Within HSE06+D3(BJ), 2H-vanadium ditelluride (on the lattice of TaTe2) is found to have a computed E_gap of 0.00 eV.
Within SOGGA, VNi5 in F-43m (on the lattice of TaNi5) is found to have a computed E_gap of 0.00 eV.